[Cu(C6H4O2)(H2O)2] dissolved in water, tetrahedral, doublet, ligand bound by 2 phenolic O; ligand, in any protonation state: catecholate by B3LYP-D4/C-PCM with 12 explicit outer waters (remark: a ligand is largely a radical, so the oxidation state is only formal) → mean bond length from Cu to the ligand's phenolic O 1.940 Å, mean bond length from Cu to water 2.000 Å, number of hydrogen bonds donated to the outer waters 4, number of hydrogen bonds accepted from the outer waters 6
[Cu(C6H4O2)(OH)(H2O)]⁻ in aqueous solution, square planar, doublet, ligand bound by 2 phenolic O; ligand, in any protonation state: catecholate by B3LYP-D4/C-PCM with 12 explicit outer waters → mean bond length from Cu to the ligand's phenolic O 1.956 Å, mean bond length from Cu to hydroxide 1.927 Å, mean bond length from Cu to water 2.021 Å, number of hydrogen bonds donated to the outer waters 3, number of hydrogen bonds accepted from the outer waters 6